compound; space group; system; functional; remark; result
Mn at the Σ3 (111)[1-10] symmetric tilt grain boundary (coherent twin) in fcc Ir; -; substituting for Ir, 3.12 solute atoms per nm²; DFT (r2SCAN); -; "shortest Mn–Ir interatomic distance 2.70 Å; Bader-analysis charge state of the manganese solute (negative = electrons gained) 1.00 e; GB expansion along the plane normal, referenced to the clean GB -0.02 Å; magnetic moment of the Mn solute 3.50 Bohr magnetons"
GaAl3P4; P-43m; interstitial W, an ordered alloy; DFT (r2SCAN); "the spin is unsure; a lower state may be missing"; "N_unpaired (q = +3) 3; N_unpaired (q = +2) 2; N_unpaired (q = +1) 1; N_unpaired (q = 0) 0.0; on-site magnetic moment of W in the +3 charge state, integrated over the PAW sphere 1.97 Bohr magnetons; on-site magnetic moment of W in the +2 charge state, integrated over the PAW sphere 1.33 Bohr magnetons"
reaction Ru(tmm)(CO)3* → Ru(tmm)(CO)2* + CO* on Ru(10-15) precovered with 11.8 H per nm²; -; 1.69 nm² cell, tmm: trimethylenemethane; r2SCAN+rVV10//rev-vdW-DF2; the same calculation in rev-vdW-DF2 missed its lab check on clean surfaces' barriers; transition-state energy referenced to the vapour-phase reactant -4.11 eV
hydroxylated hexagonal La2O3(0001), with 10.0 OH per nm²; -; "C atom (in CH3AlCl; bonded to 3 H and Al) of the adsorbed product of the step O-H* + AlMe2Cl → O-AlMeCl* + CH4, coverage 0.83 per nm²"; r2SCAN on r2SCAN+rVV10 geometries; "one of several forms of this termination; the surface is metastable, as it has a lower form; the product may have lower forms; a little less sure, as it converged slowly"; "final-state partial charge on C from Bader analysis, including the charge of the core hole -1.35 e; number of electrons gained by the adsorbate on core-hole formation from Bader analysis, which overestimates the charge transfer 0.12"
NH2 adsorbed on hydroxylated rutile SnO2(110), with 4.7 terminal OH and 4.7 bridging OH per nm²; -; coverage 0.78 per nm², intact; r2SCAN+rVV10; at best metastable, as a reacted form is lower in r2SCAN+rVV10; "deformation energy of the substrate 0.09 eV; adsorbate preparation energy 0.00 eV; interaction energy of the strained adsorbate and surface in the distortion/interaction analysis -0.55 eV; nonlocal dispersion component of E_ads -0.11 eV; ΔE_ZPE on adsorption 0.09 eV"
Au-decorated bcc Mo Σ3(110) twist GB; -; ground-state solute position, one solute per 0.84 nm² of boundary; DFT (r2SCAN); -; "distance from the Au solute to the nearest Mo atom 2.72 Å; Q_Bader(Au solute) -1.15 e; atomic volume of the Au solute (Voronoi) 16.4 Å3"
cobalt disilicide; -; open step edge parallel to [11-2] between (111) terraces, C1 (fluorite) structure, non-reconstructed stepped (597) surface, whole Si-Co-Si sandwich outermost, one-layer steps between 13.2 Å terraces, energetically most favourable edge in PBEsol halfway between the chemical potential limits, edge coordination down to 5 at Si, surplus of 1 Si per step period over crystal and terraces; DFT (PBEsol); the same calculation in r2SCAN+rVV10 missed its lab check; "formation energy per step period at the center of the chemical potential range bounded by the pure elements 1340 meV; ledge energy per unit length at the centre of the chemical potential window set by the pure elements 206.0 meV/Å; step energy per repeat unit under Co-rich conditions (Δμ_Co = 0 relative to elemental Co) 1778 meV; step energy per repeat unit under Si-rich conditions (Δμ_Si = 0 relative to elemental Si) 903 meV"
freestanding ZrO₂ membrane with (201) faces and 8 cation layers, derived from the antipolar orthorhombic Pbca polymorph; -; indexed with a = 10.1 Å, b = 5.3 Å, c = 5.1 Å, coverage of 6 H₂O per 75 Å² on each surface; one-shot HSE06 on r2SCAN+rVV10 orbitals and geometries; "not checked against measurements; some molecules are loosely bound and turn easily; sensitive to the arrangement of H; the k-mesh can miss a band edge"; average bulk-based EA of the two surfaces 2.29 eV
first intermediate in the aqueous cleavage of the Si-Si bond of SiF2-Si on an edge of a ten-atom cage cut from silicon and capped with H, as on a (100) face (a cluster model of silicon) by NH2O⁻; -; "3 further explicit waters, etchant at 1 mol/L, associative path; at this point: adduct"; B3LYP-D4/C-PCM; -; "Si–Si distance to the leaving group 2.362 Å; new-bond length d(Si–O) 1.724 Å; entering group–reaction centre–leaving group bond angle 123 °"
hydroxylated α-cristobalite SiO₂(101) (single silanols, 4.9 OH/nm²); -; "reaction O-SiH2(NHtBu)* + N2O → O-SiH(NHtBu)(OH)* + N2 (oxidant's insertion; following O-H* + SiH2(NHtBu)2 → O-SiH2(NHtBu)* + tBuNH2; the grafted Si is bonded to one O of the surface), calculated in a cell of 1.63 square nanometers"; r2SCAN+rVV10; -; "Hirshfeld charge on the reacting H atom in the transition state -0.03 e; Hirshfeld charge on the reacting N atom in the transition state 0.14 e; Hirshfeld charge on the reacting O atom in the transition state -0.14 e; position of the slab's highest filled level on the vacuum scale following the reaction and release of any volatile product -6.56 eV; position of the reacted slab's lowest empty electronic state relative to E_vac after release of any product gas -1.22 eV"
amorphous ternary oxide containing indium and zinc in a mole ratio of 1 to 2; -; "11 O atoms (those within 4 Å of the defect) at an O vacancy (charge 0; the missing O was bonded to 1 In and 3 Zn; nearest metals Zn at 1.7 Å, Zn at 1.8 Å, In at 2.2 Å, Zn at 2.7 Å and In at 3.0 Å)"; DFT (r2SCAN); "not checked against measurements; a learned potential made the glass; it may ionize in a larger cell; includes a lasting rearrangement of the glass"; initial-state contribution to the mean oxygen 1s binding-energy shift from the same atoms in the absence of the defect -0.08 eV
amorphous ternary oxide containing indium and gallium in a mole ratio of 1 to 1; -; "O atom (bonded to 2 In and 1 Ga; 2.95 Å from the defect) at an O vacancy (charge +2; the missing O was bonded to 3 In and 1 Ga; nearest metals In at 2.3 Å, Ga at 2.4 Å, In at 2.6 Å, In at 2.8 Å and In at 3.8 Å)"; HSE06 on r2SCAN geometries; "such values missed their lab check; a learned potential made the glass"; electric quadrupole coupling constant C_Q of the O-17 nucleus 5.80 MHz